First-principles data

## CaSbF5 in #15
r²SCAN results
electron mass (along c): 0.63 m_e
electron mass (along b): 4.3 m_e

## FrGdO2 in #194
r²SCAN results
electron mass (in the ab plane): 0.37 m_e
electron mass (along c): 0.79 m_e

## Ga3AlN4 in Pm
r²SCAN results
electron mass (at 10° from a): 0.22 m_e
electron mass (along b): 0.23 m_e
electron mass (at 10° from the normal to the ab plane): 0.24 m_e

## K11Cd2Sb5 in #2
r²SCAN+rVV10 results
electron mass (at 18° from the normal to the bc plane): 0.16 m_e
electron mass (across that direction): 0.22 m_e

## CsTlMoBr6 in #163
r²SCAN+U+rVV10 results
electron mass (in the ab plane): 10 m_e
electron mass (along c): 8.7 m_e

## Ba2SrAs4 in #43
r²SCAN+rVV10 results
electron mass (along c): 0.41 m_e
electron mass (along b): 0.48 m_e
electron mass (along a): 0.77 m_e

## Cs4NdPm3Se8 in #166
r²SCAN+rVV10 results
electron mass (in the ab plane): 0.45 m_e
electron mass (along c): 0.61 m_e

## Ge4Te3S in #13
r²SCAN+rVV10 results
electron mass (at 14° from [10−1]): 0.059 m_e
electron mass (at 13° from [101]): 0.36 m_e
electron mass (along b): 1.1 m_e

## Fe(C4H4N8)(SCN)2·2H2O in P-1
r²SCAN+rVV10 results
electron mass (at 10° from [111]): 3.3 m_e
electron mass (at 20° from the normal to the bc plane): 7.9 m_e
electron mass (at 22° from [01−1]): 16 m_e

## Na4DyPu3S8 in R-3m
r²SCAN results
electron mass (in the ab plane): 5.8 m_e

## CeSCl in Pbca
r²SCAN+rVV10 results
electron mass (along a): 26 m_e

## Mn4SnH2Si4B2O18 in P-1
r²SCAN+U results
electron mass (at 13° from the normal to the ab plane): 0.52 m_e
electron mass (at 13° from b): 0.53 m_e
electron mass (at 14° from a): 0.56 m_e